Computed values

r²SCAN gives β-Ga2O3 (C2/m) with B on 8.33% of the Ga sites (3.2×10²¹ cm⁻³) (periodic array of neutral dopants, site beside 4 O, at the undoped r2SCAN lattice, site symmetry m) (remark: not checked against measurements) an interatomic distance from B averaged over its first nearest neighbors (1NN) of 1.714 Å, a smallest first-neighbour distance around boron of 1.374 Å, a maximum B–ligand bond length of 2.638 Å, a B off-center displacement of 0.55 Å and a mean nearest-neighbour distance at the substitution site in the pristine host of 1.847 Å.
r²SCAN+rVV10 predicts that a free-standing (-111) film of 6 cation layers cut from monoclinic (P21/c) HfO2 (bare, doped with 1 Zr for Hf per 44 Å² cell, dopants in the middle layers) (remark: not checked against measurements; the k-mesh can miss a band edge) has a depth of the valence band maximum below the higher of the two surface vacuum levels of 6.85 eV, an E_vac − E_VBM at the surface with the lower E_vac of 6.82 eV, an electron affinity of the surface with the higher vacuum level of 2.76 eV, an electron affinity relative to the lower of the film's two vacuum levels of 2.73 eV and a computed bandgap (counting any surface states) of 4.09 eV.